[GGA-PBEsol] PdKRb2Cl6 (space group I4/m): elastic tensor component C33 = 40.75 GPa, elastic tensor component C44 = 2.79 GPa, highest Γ-point phonon frequency of the simulation cell = 323.4 1/cm, νH = 0.367, longitudinal wave speed cL in a polycrystal = 3.046 km/s, transverse elastic wave velocity in the polycrystal = 1.396 km/s
[HISS] TiSi2Se6 (space group P-31m): elastic tensor component C33 = 142.0 GPa, elastic tensor component C44 = 60.92 GPa, νH = 0.263, longitudinal wave speed cL in a polycrystal = 5.643 km/s, transverse elastic wave velocity in the polycrystal = 3.202 km/s, elastic Debye temperature θD = 390.2 K
[GGA-PBEsol] AlScYN3 (space group P3m1): elastic tensor component C33 = 428.7 GPa, elastic tensor component C44 = 124.5 GPa, νH = 0.249, longitudinal wave speed cL in a polycrystal = 8.563 km/s, transverse elastic wave velocity in the polycrystal = 4.952 km/s, elastic Debye temperature θD = 730.7 K
[r²SCAN] Ag5ZrO3 (space group P31m): elastic tensor component C33 = 151.7 GPa, elastic tensor component C44 = 5.25 GPa, νH = 0.435
[GGA-PBEsol] ordered GeS1.75Te0.25 (space group R3m): elastic tensor component C33 = 102.0 GPa, elastic tensor component C44 = 8.14 GPa, νH = 0.370, longitudinal wave speed cL in a polycrystal = 3.919 km/s, transverse elastic wave velocity in the polycrystal = 1.779 km/s, elastic Debye temperature θD = 219.8 K
[GGA-PBEsol] WC-type ZrTe: elastic tensor component C33 = 205.3 GPa, elastic tensor component C44 = 114.4 GPa, νH = 0.251, longitudinal wave speed cL in a polycrystal = 4.928 km/s, transverse elastic wave velocity in the polycrystal = 2.840 km/s, elastic Debye temperature θD = 328.6 K
[HSE06] CoMo2 (space group I4/mcm): elastic tensor component C33 = 462.6 GPa, elastic tensor component C44 = 141.7 GPa, νH = 0.317, longitudinal wave speed cL in a polycrystal = 6.696 km/s, transverse elastic wave velocity in the polycrystal = 3.470 km/s, elastic Debye temperature θD = 484.3 K
[GGA-PBEsol] Li6AsBi (space group P-6m2): elastic tensor component C33 = 80.39 GPa, elastic tensor component C44 = 16.75 GPa, νH = 0.184, longitudinal wave speed cL in a polycrystal = 4.115 km/s, transverse elastic wave velocity in the polycrystal = 2.561 km/s, elastic Debye temperature θD = 319.8 K
[GGA-PBEsol] Ru6ZrSi4 (space group P-6m2): elastic tensor component C33 = 327.2 GPa, elastic tensor component C44 = 122.7 GPa, νH = 0.330, longitudinal wave speed cL in a polycrystal = 6.542 km/s, transverse elastic wave velocity in the polycrystal = 3.296 km/s, elastic Debye temperature θD = 456.8 K
[GGA-PBEsol] Ga2Rh3V (space group P4/mmm): elastic tensor component C33 = 298.6 GPa, elastic tensor component C44 = 121.0 GPa, νH = 0.313, longitudinal wave speed cL in a polycrystal = 5.893 km/s, transverse elastic wave velocity in the polycrystal = 3.077 km/s, elastic Debye temperature θD = 432.1 K
[GGA-PBEsol] ordered Ta0.5Nb0.5Mo3 (space group P4/mmm): elastic tensor component C33 = 466.8 GPa, elastic tensor component C44 = 92.22 GPa, νH = 0.308, longitudinal wave speed cL in a polycrystal = 6.077 km/s, transverse elastic wave velocity in the polycrystal = 3.199 km/s, elastic Debye temperature θD = 424.4 K
[GGA-PBEsol] Li2HgSiSe4 (space group I-4): elastic tensor component C33 = 48.04 GPa, elastic tensor component C44 = 19.84 GPa, νH = 0.331, longitudinal wave speed cL in a polycrystal = 3.318 km/s, transverse elastic wave velocity in the polycrystal = 1.669 km/s, elastic Debye temperature θD = 193.4 K
[GGA-PBEsol] HfNbPd (space group P4/nmm): elastic tensor component C33 = 263.4 GPa, elastic tensor component C44 = 43.66 GPa, intraband plasma frequency ωp (E ∥ c) = 3.956 eV, ⟨ρλ⟩ (orientational average) = 13.37 10⁻¹⁶ Ω m², resistivity–mean free path product in the basal plane = 12.79 10⁻¹⁶ Ω m², ρ0λ along c = 14.70 10⁻¹⁶ Ω m²
[GGA-PBEsol] Ru3Nb2Ca (space group P4/mmm): elastic tensor component C33 = 205.2 GPa, elastic tensor component C44 = 60.04 GPa, free-carrier plasma energy averaged over all directions = 2.506 eV, ab-plane unscreened plasma frequency = 2.560 eV, intraband plasma frequency ωp (E ∥ c) = 2.395 eV, ⟨ρλ⟩ (orientational average) = 31.61 10⁻¹⁶ Ω m²
[HSE06] Sc2HfN3 (space group I4/mmm): elastic tensor component C33 = 504.4 GPa, elastic tensor component C44 = 186.3 GPa, νH = 0.191, longitudinal wave speed cL in a polycrystal = 8.058 km/s, transverse elastic wave velocity in the polycrystal = 4.979 km/s, elastic Debye temperature θD = 727.7 K
[GGA-PBEsol] Sc4Sr3O9 (space group R3): elastic tensor component C33 = 254.5 GPa, elastic tensor component C44 = 42.28 GPa, νH = 0.300, longitudinal wave speed cL in a polycrystal = 6.872 km/s, transverse elastic wave velocity in the polycrystal = 3.675 km/s, elastic Debye temperature θD = 513.5 K
[GGA-PBEsol] ordered Zr2NTe0.5Se0.5 (space group P-6m2): elastic tensor component C33 = 285.3 GPa, elastic tensor component C44 = 109.0 GPa, νH = 0.260, longitudinal wave speed cL in a polycrystal = 6.076 km/s, transverse elastic wave velocity in the polycrystal = 3.462 km/s, elastic Debye temperature θD = 451.7 K
[GGA-PBEsol] CuAu-ordered AlCuSe2: elastic tensor component C33 = 96.65 GPa, elastic tensor component C44 = 37.75 GPa, νH = 0.330, longitudinal wave speed cL in a polycrystal = 4.803 km/s, transverse elastic wave velocity in the polycrystal = 2.420 km/s, elastic Debye temperature θD = 291.4 K
[GGA-PBEsol] CdLiSBr (space group P3m1): elastic tensor component C33 = 45.25 GPa, elastic tensor component C44 = 8.40 GPa, νH = 0.363, longitudinal wave speed cL in a polycrystal = 3.644 km/s, transverse elastic wave velocity in the polycrystal = 1.692 km/s, elastic Debye temperature θD = 194.2 K
[GGA-PBEsol] PbGeO4 (space group I-4m2): elastic tensor component C33 = 196.0 GPa, elastic tensor component C44 = 28.25 GPa, νH = 0.378, longitudinal wave speed cL in a polycrystal = 5.039 km/s, transverse elastic wave velocity in the polycrystal = 2.231 km/s, elastic Debye temperature θD = 316.7 K
[GGA-PBEsol] Hf2IrNi3 (space group R-3m): elastic tensor component C33 = 334.5 GPa, elastic tensor component C44 = 104.7 GPa, ⟨ρλ⟩ (orientational average) = 12.75 10⁻¹⁶ Ω m², resistivity–mean free path product in the basal plane = 12.76 10⁻¹⁶ Ω m², ρ0λ along c = 12.72 10⁻¹⁶ Ω m², νH = 0.299
[GGA-PBEsol] RbKCaH4 (space group I4mm): elastic tensor component C33 = 38.74 GPa, elastic tensor component C44 = 11.61 GPa, νH = 0.215, longitudinal wave speed cL in a polycrystal = 4.352 km/s, transverse elastic wave velocity in the polycrystal = 2.621 km/s, elastic Debye temperature θD = 319.0 K
[GGA-PBEsol] GaAuS2 (space group I-42m): elastic tensor component C33 = 48.15 GPa, elastic tensor component C44 = 2.05 GPa, highest Γ-point phonon frequency of the simulation cell = 379.4 1/cm, νH = 0.354
[HSE06] PbAlHf4 (space group I422): elastic tensor component C33 = 234.6 GPa, elastic tensor component C44 = 89.40 GPa, νH = 0.247, longitudinal wave speed cL in a polycrystal = 4.212 km/s, transverse elastic wave velocity in the polycrystal = 2.441 km/s, elastic Debye temperature θD = 289.3 K
[GGA-PBEsol] La5Te (space group P4/mmm): elastic tensor component C33 = 40.09 GPa, elastic tensor component C44 = 26.09 GPa, free-carrier plasma energy averaged over all directions = 3.343 eV, ab-plane unscreened plasma frequency = 3.300 eV, intraband plasma frequency ωp (E ∥ c) = 3.427 eV, ⟨ρλ⟩ (orientational average) = 13.95 10⁻¹⁶ Ω m²
[HSE06] Ti6P (space group P-31m): elastic tensor component C33 = 200.2 GPa, elastic tensor component C44 = 75.49 GPa, νH = 0.244, longitudinal wave speed cL in a polycrystal = 7.075 km/s, transverse elastic wave velocity in the polycrystal = 4.118 km/s, elastic Debye temperature θD = 524.3 K
[GGA-PBEsol] Hf4ZnSnO2 (space group P-6m2): elastic tensor component C33 = 214.3 GPa, elastic tensor component C44 = 55.44 GPa, νH = 0.345, longitudinal wave speed cL in a polycrystal = 4.148 km/s, transverse elastic wave velocity in the polycrystal = 2.016 km/s, elastic Debye temperature θD = 268.9 K
[GGA-PBEsol] TiVZn4 (space group P4/mmm): elastic tensor component C33 = 160.6 GPa, elastic tensor component C44 = 111.2 GPa, free-carrier plasma energy averaged over all directions = 4.852 eV, ab-plane unscreened plasma frequency = 5.327 eV, intraband plasma frequency ωp (E ∥ c) = 3.725 eV, ⟨ρλ⟩ (orientational average) = 10.35 10⁻¹⁶ Ω m²
[GGA-PBEsol] InAl2YO6 (space group R-3): elastic tensor component C33 = 245.7 GPa, elastic tensor component C44 = 51.11 GPa, νH = 0.285, longitudinal wave speed cL in a polycrystal = 7.280 km/s, transverse elastic wave velocity in the polycrystal = 3.990 km/s, elastic Debye temperature θD = 576.6 K
[GGA-PBEsol] LaLu2Ga2 (space group I4/mmm): elastic tensor component C33 = 126.6 GPa, elastic tensor component C44 = 35.28 GPa, νH = 0.268, longitudinal wave speed cL in a polycrystal = 3.601 km/s, transverse elastic wave velocity in the polycrystal = 2.028 km/s, elastic Debye temperature θD = 229.4 K
[GGA-PBEsol] Ni2NbSi2 (space group I4/mmm): elastic tensor component C33 = 333.3 GPa, elastic tensor component C44 = 91.98 GPa, νH = 0.316, longitudinal wave speed cL in a polycrystal = 6.825 km/s, transverse elastic wave velocity in the polycrystal = 3.539 km/s, elastic Debye temperature θD = 505.9 K
[GGA-PBEsol] RhIr2Mg3 (space group P4/mmm): elastic tensor component C33 = 188.1 GPa, elastic tensor component C44 = 100.3 GPa, νH = 0.310, longitudinal wave speed cL in a polycrystal = 4.671 km/s, transverse elastic wave velocity in the polycrystal = 2.449 km/s, elastic Debye temperature θD = 333.3 K